Computed values

Calculations on aluminum atom replacing rhodium at the Σ3 [1-10](112) symmetric tilt grain boundary in RhAl of CsCl type (rhodium site, 1.4 Å from the GB plane, single antisite in a boundary cell of 0.87 nm²) with r²SCAN (remark: not checked against measurements) yield a bulk-to-segregation-site energy difference for the solute, substitutional in bulk RhAl as reference (negative = exothermic segregation) of -1.30 eV.